First-principles data

## AlGaN₂ (space group P3m1), (112̄0)-oriented surface, film thickness 6.3 Å
PBE results
remark: doubtful: it includes the strain energy of another functional's geometry
γ_surf: 2.00 J m⁻²

## LiMnO2 (space group Fddd), neutral H interstitial, 32-atom cell, from the pure elements
PBEsol results
E_form: 1.13 eV

## BeMgO2 (space group P3m1)
MACE-MPA-0+D3(BJ) (machine-learned potential) results
enthalpy of formation: -2.68 eV per atom

## β-Si₃N₄ (space group P6₃/m), neutral hydrogen interstitial (Hᵢ), 28-atom cell, N-rich growth conditions
LDA results
remark: doubtful: it includes the strain energy of another functional's geometry
E_form: 3.04 eV

## NbWS₄ (space group Pm), nanosheet, 2 monolayers
rev-vdW-DF2 results
work function: 6.07 eV

## NaHF2 (space group I4/mcm), neutral Na vacancy, 32-atom cell, from the pure elements
r2SCAN results
E_form: 7.20 eV

## Pb₄TeSSe₂ (space group I4/mmm)
MACE-MPA-0 (machine-learned potential) results
volume per atom: 31.0 Å^3/atom

## Ca₃MnO₄ (space group C2/m), scandium substituting for calcium (ScCa) (site 1 of 2), +0.5% (010) biaxial strain ({110} of the parent cubic lattice), 16.7% Sc-doped
LDA+U results
remark: doubtful: the moment doesn't fit the electron count, so bands are partly filled on this k-mesh
cell spin magnetic moment: 9.147 Bohr magnetons
highest spin moment of any atom: 4.401 Bohr magnetons

## Mg₃ZnS₄ (space group P6̄m2), lithium substituting for zinc (LiZn), sublattice concentration 1/4
MACE-MPA-0 (machine-learned potential) results
substitution energy: -0.91 eV

## Y₃Sc₂InN₆ (space group Cm)
LDA results
calculated bandgap: 0.55 eV

## MoSi₂C₃ (space group P3m1), neutral vacant molybdenum site (VMo) (site 1 of 2), pure-element reservoirs, 48-atom supercell
PET-OMat-S (machine-learned potential) results
E_form: 3.09 eV

## BaSeS (space group Cc)
PBE+D3 results
G_VRH: 12.60 GPa
aggregate Young's modulus Y (VRH): 33.69 GPa
Γ-point frequency of the computational cell's topmost phonon branch: 331.6 cm⁻¹
mixing enthalpy with respect to C2/c BaS₂ and C2/c BaSe₂: 20.02 meV/atom
VRH Poisson's ratio: 0.337
longitudinal sound speed in the polycrystalline material: 3.413 km/s